Computed values

GaAl2N3 (space group P3m1) (+3% uniaxial strain along [0001]) was studied in SevenNet-0 (machine-learned potential), where its E_strain equals 10.57 meV atom⁻¹ and its uniaxial tensile stress (negative in compression) equals 10.26 GPa.

Si7Ge3Sn4 (space group R3m, #160) (biaxially strained by +2% in the (10-10) plane) was studied in PET-OMAD-S (machine-learned potential), where its E_strain equals 6.754 meV atom⁻¹ and its average in-plane stress (tensile positive) equals 2.205 GPa.

Within SevenNet-l3i5 (machine-learned potential), L21 Ru2FeSn (biaxially strained by -1.2% in the (001) plane) is found to have an E_strain of 1.580 meV atom⁻¹ and an average in-plane stress (tensile positive) of -1.404 GPa.

An isolated sheet of BO2N (uniaxially strained in-plane by +0.5%, normal to a shortest lattice vector) was studied in GGA-PBEsol, where its E_strain equals 0.057 meV atom⁻¹ and its uniaxial membrane stress (negative in compression) equals 0.677 N/m.

In2Ga2SeTe3 (space group Fmm2, #42) (biaxially strained by +1.2% in the (001) plane) was studied in GGA-PBEsol, where its E_strain equals 1.405 meV atom⁻¹ and its average in-plane stress (tensile positive) equals 0.782 GPa.

Within GGA-PBE, Cs2O (space group R-3m) (-2% biaxial strain in the (0001) plane) is found to have an E_strain of 2.793 meV atom⁻¹ and an average in-plane stress (tensile positive) of -0.536 GPa.

Within GGA-PBEsol, an isolated sheet of SnPtSe4 (biaxial strain ε∥ = -2%) is found to have an E_strain of 9.101 meV atom⁻¹ and a mean in-plane 2D stress (positive = tensile) of -1.861 N/m.

KBSi2O6 (space group P212121) (-1.5% uniaxial strain along [001]) was studied in PET-OMat-S+D3(BJ) (machine-learned potential), where its E_strain equals 1.170 meV atom⁻¹ and its uniaxial tensile stress (negative in compression) equals -2.032 GPa.

Within SevenNet-0 (machine-learned potential), trirutile magnesium ditantalate (-0.8% [001] uniaxial strain) is found to have an E_strain of 0.613 meV atom⁻¹ and a uniaxial tensile stress (negative in compression) of -2.091 GPa.

Co6PtNi (space group P-6m2) (-1% uniaxial strain along [11-20]) was studied in PET-OMat-S (machine-learned potential), where its E_strain equals 0.881 meV atom⁻¹ and its uniaxial tensile stress (negative in compression) equals -2.523 GPa.

Within PET-OMat-S (machine-learned potential), In2AlGaO6 (space group R3, #146) (biaxially strained by -2% in the (0001) plane) is found to have an E_strain of 10.99 meV atom⁻¹ and an average in-plane stress (tensile positive) of -8.184 GPa.

Ag2PbGeSe4 (space group I-4, #82) (+1% [110] uniaxial strain) was studied in MACE-MPA-0 (machine-learned potential), where its E_strain equals 0.145 meV atom⁻¹ and its uniaxial tensile stress (negative in compression) equals 0.151 GPa.

MgCdTe2 (space group P-4m2, #115) (+1.2% [001] uniaxial strain) was studied in GGA-PBEsol, where its E_strain equals 0.298 meV atom⁻¹ and its uniaxial tensile stress (negative in compression) equals 0.264 GPa.

Pd2HgAg (space group C2/m, #12) (+2% biaxial strain parallel to (010), zero out-of-plane strain) was studied in MACE-MPA-0 (machine-learned potential), where its E_strain equals 10.36 meV atom⁻¹ and its average in-plane stress (tensile positive) equals 4.522 GPa.

InGaAl2P4 (space group P3m1, #156) (biaxially strained by +3% in the (0001) plane) was studied in PW91, where its E_strain equals 19.70 meV atom⁻¹ and its average in-plane stress (tensile positive) equals 4.537 GPa.

SnSi5C6 (space group P3m1) (+2% uniaxial strain along [0001], other dimensions held) was studied in GGA-PBE, where its E_strain equals 6.547 meV atom⁻¹ and its uniaxial tensile stress (negative in compression) equals 9.133 GPa.